According to PET-MAD (a learned potential, grain ang: 16, relaxed ang: 11), a Σ5(310) GB in Mo with S substituted at the expanded site (3× supercell) has a segregation energy per defect of -1.34 eV, a boundary energy of 1.18 J/m² and an excess volume of 0.490 Å.

At the r²SCAN (VASP, on a learned potential's structure, cutoff ev: 450, mesh ang: 32, semicore: True) level, a Σ7(123) grain boundary in Mo, second form, with C for its tight atom shows a segregation energy per defect of -2.92 eV.

According to PET-MAD (a learned potential), the Ru (10-15) grain boundary with S at interstitial site 1 has a segregation energy per defect of -1.30 eV, a boundary energy of 1.04 J/m² and an excess volume of 0.469 Å.

At the DFT-r2SCAN level, a (10-12) grain boundary in Ru with O in hole 1 and O in hole 3 shows a segregation energy per defect of -1.97 eV, a boundary energy of -2.67 J/m², an excess volume of 1.21 Å and a specific resistance of 0.988 fΩ m².

At the r²SCAN (our DFT code, on a learned potential's structure, grain ang: 16, mesh ang: 48, relaxed ang: 10) level, a Σ5(310) grain boundary in Mo with O for its tight atom shows a segregation energy per defect of -2.25 eV.

At the r²SCAN (our DFT code, on a learned potential's structure, cutoff ev: 650, mesh ang: 32) level, the Ru (10-15) GB co-doped with C (interstitial positions 1 and 3) and O (small-volume substitutional position) shows a segregation energy per defect of -1.41 eV.

According to DFT-r2SCAN, a Σ9(221) grain boundary in Ir with Cl for its tight atom has a segregation energy per defect of -2.00 eV, a boundary energy of -0.18 J/m² and an excess volume of 1.15 Å.

At the LDA (Quantum ESPRESSO, on a learned potential's structure, mesh ang: 32) level, a Σ3(111) GB in Ir with P segregated to the large-volume substitutional site in a 3-fold supercell shows a segregation energy per defect of -0.2 eV.